- Ca3LaGe8 (P-4m2), ε_biax = +0.5% in the (100) plane: PW91 density of states within about 0.4 eV of the Fermi level 0.316 states/eV per atom
- ZnSnSb2 (I-42d), -0.8% uniaxial strain along [001]: DFT-PBEsol energy relative to the unstrained cell 0.241 meV/atom, uniaxial stress, positive in tension -0.306 GPa
- α-cristobalite-like CO2, ε_biax = -3.6% in the (001) plane: DFT (LDA) mean electronic relative permittivity 3.342, long-wavelength refractive index (mean over directions) 1.828, birefringence (extraordinary less ordinary index) 0.047 [measured: unstrained CO2 (cubic): refractive index 1.4 (at 589 nm, solid CO2)]
- AlPb2NbO6 (Pmm2): mBJ hole mass (harmonic mean over directions) 0.585 m_e